Simulation summary

1. triclinic magnesium pyrovanadate, under uniaxial strain of +1% in the [010] direction, other dimensions fixed: r²SCAN+rVV10 energy relative to the unstrained structure 0.522 meV atom⁻¹, longitudinal stress in uniaxial tension (+) or compression (−) 1.411 GPa